{"formula": "Cd2SeTe", "sg": "I-42d", "case": "at 1.5 GPa", "xc": "HSE", "remark": "without LO-TO splitting", "highest phonon wavenumber at q = 0 (without LO–TO splitting) [1/cm]": 188}
{"formula": "Mg4S2SeTe", "sg": "R3m", "xc": "PET-MAD-S 1.6 (machine-learned potential)", "remark": "without LO-TO splitting", "highest phonon wavenumber at q = 0 (without LO–TO splitting) [1/cm]": 381}
{"formula": "CaMgSi2N4", "sg": "I-4", "xc": "r2SCAN+D4", "remark": "without LO-TO splitting", "highest phonon wavenumber at q = 0 (without LO–TO splitting) [1/cm]": 911}
{"formula": "AlY2Si2", "sg": "Immm", "xc": "DFT-LDA", "remark": "without LO-TO splitting", "highest phonon wavenumber at q = 0 (without LO–TO splitting) [1/cm]": 383}
{"formula": "ordered Hg0.2Cd0.8S0.2Te0.8", "sg": "R3m", "case": "under biaxial strain of +1.6% in the (0001) plane, other dimensions fixed", "xc": "Stillinger-Weber (force field)", "remark": "without LO-TO splitting", "highest phonon wavenumber at q = 0 (without LO–TO splitting) [1/cm]": 320}
{"formula": "ordered Ac2Se1.5S0.5Te", "sg": "Cm", "xc": "GGA-PBEsol", "remark": "without LO-TO splitting", "highest phonon wavenumber at q = 0 (without LO–TO splitting) [1/cm]": 228}
{"formula": "In3GaP2Sb2", "sg": "Cm", "case": "at 2 GPa", "xc": "r²SCAN", "remark": "without LO-TO splitting", "highest phonon wavenumber at q = 0 (without LO–TO splitting) [1/cm]": 334}
{"formula": "BaHfAs2", "sg": "R-3m", "xc": "HSE", "remark": "without LO-TO splitting", "highest phonon wavenumber at q = 0 (without LO–TO splitting) [1/cm]": 197}
{"formula": "ZrTe2", "sg": "P2_1/m", "xc": "GGA-PBEsol", "remark": "without LO-TO splitting", "highest phonon wavenumber at q = 0 (without LO–TO splitting) [1/cm]": 202}
{"formula": "Cs3CuF6", "sg": "P-1", "case": "at 4 GPa", "xc": "HSE", "remark": "without LO-TO splitting", "highest phonon wavenumber at q = 0 (without LO–TO splitting) [1/cm]": 531}
{"formula": "IrGd", "sg": "P6_3/mmc", "xc": "PET-OMat-S (machine-learned potential)", "remark": "without LO-TO splitting", "highest phonon wavenumber at q = 0 (without LO–TO splitting) [1/cm]": 141}
{"formula": "In2TeS", "sg": "Pmn21", "xc": "GGA-PBEsol", "remark": "without LO-TO splitting", "highest phonon wavenumber at q = 0 (without LO–TO splitting) [1/cm]": 284}